Calculated properties

We ran transition-state theory on rev-vdW-DF2//r²SCAN+rVV10 (no better than guessing on published processes) on the initial uptake of tetrakis(dimethylamido)hafnium after the inhibitor (dimethylamino)trimethylsilane (100 Pa; a layer with a one-molecule gap in each cell wherever it stays) on disordered RuO2 layer on Ru(0001), with 3.8 OH per nm² (a model of ruthenium's native oxide) versus amorphous HfO2 with 6.7 OH per nm² (precursor at 10 Pa) (remark: this method missed its lab check on sticking probabilities; first steps on ideal surfaces, not a film's selectivity; one patch of a glass that a learned potential made; this approach missed its lab check on selectivity; uptake on HfO2 is rough; uptake on oxidised Ru is rough) and found that its log10 of the uptake rate on oxidised Ru over that on HfO2 (150 °C) is -2.3 and its log10 of the uptake rate on oxidised Ru over that on HfO2 (250 °C) is -1.5.